Task: estimate the hybrid DFT (HSE06) result for ordered ZnSe0.875S0.125 (F-43m).
Answer: enthalpy of formation -0.88 eV/atom

Q: What does DFT (r2SCAN) give for ZrZnGa4Al10 (P4/mmm)?
A: The enthalpy of formation is -0.08 eV/atom.

Task: estimate the DFT (r2SCAN) result for Cu7AuAl16 (Fm-3m).
Answer: enthalpy of formation -0.24 eV/atom

Task: estimate the DFT (r2SCAN) result for Co5B16 (Pmma).
Answer: enthalpy of formation -0.11 eV/atom